## zincblende GaSb, Si replacing Sb adjacent to a missing Sb atom, charge state +2
DFT (r2SCAN) results
net Bader charge of one gallium atom located 5.2 Å from the centre of the defect: 0.30 e
Sb Bader charge (mean of 4 atoms, 5.7 Å from defect centre): -0.31 e
Sb Bader charge (mean of 3 atoms, 5.8 Å from defect centre): -0.31 e
net Bader charge of one antimony atom located 6.4 Å from the centre of the defect: -0.30 e
net Bader charge of one antimony atom located 6.6 Å from the centre of the defect: -0.31 e